Within CAM-B3LYP, Ca2Nb2O7 in C2/m is found to have a calculated band gap of 8.9 eV. As measured, Ca2Nb2O7 (phase not stated) has a band gap of 4.3 eV (powder).
CsMgP in P4/nmm was studied in M05, where its calculated band gap equals 2.9 eV.
full-Heusler Ba2AuSb was studied in M06-HF, where its calculated band gap equals 4.9 eV.
Ca3ZnO4 in Pm was studied in r2SCANh, where its calculated band gap equals 3.2 eV.